| compound | theory | equivalent SiO₂ thickness [nm] |
|---|---|---|
| three-coordinate N next to Nb in the HfO₂ layer of a HfO₂ (3 nm)/SiO₂ (1 nm) gate stack | PBEsol | 1.68 |